Simulation summary

low-density a-InGaZnO4 (ρ = 5.24 g/cm³), Ga atom (bonded to 4 O; 3.57 Å from the defect) at an O vacancy holding one H (charge +1; as H on metal; the missing O was bonded to 1 Ga and 2 Zn; nearest metals Ga at 1.6 Å, Zn at 2.0 Å, Zn at 2.1 Å, Zn at 3.4 Å and Ga at 3.6 Å); r²SCAN (remark: not checked against measurements; a learned potential made the glass; without the cell's charged background, about 0.2 eV higher per unit of positive charge; with the core hole its sign may differ); Ga 1s binding energy shift in the initial-state approximation, relative to the Ga mean in the pristine film: 0.05 eV; Ga 1s binding energy shift in the initial-state approximation, relative to the same atom without the defect: 0.22 eV